At the r2SCAN meta-GGA level, In4PAs3 (P-4m2) shows a volume of 27.8 Å³ per atom.